First-principles data

At the LDA level, La-substituted m-phase Hf0.5Zr0.5O2 (P21/c) with a La cation fraction of 6.25% and a compensating O-vacancy fraction of 1.56% (εxx = εyy = +2% referred to the polar phase's (001) plane, this phase's own lowest-energy orientation, one SQS realization, Hf15Zr15La2O63) (remark: not checked against measurements) shows a smallest of the three pseudocubic lattice parameters of 5.119 angstrom, a bpc (apc ≤ bpc ≤ cpc) of 5.123 angstrom and a long-axis lattice parameter of the pseudocubic cell of 5.330 angstrom.
At the r2SCAN level, m-HfO2 (space group P21/c) with substitutional Al at 6.25% and Si at 3.12% of cation sites plus charge-compensating vacancies at 1.56% of O sites (cell and ions relaxed to zero stress, single Hf29Al2SiO63 SQS cell) (remark: not checked against measurements) shows a smallest of the three pseudocubic lattice parameters of 5.104 angstrom, a bpc (apc ≤ bpc ≤ cpc) of 5.117 angstrom and a long-axis lattice parameter of the pseudocubic cell of 5.318 angstrom.